Simulation summary

We ran r2SCAN meta-GGA on intermetallic NbW4(510) [#12] and found that its surface energy is 3.29 J/m2.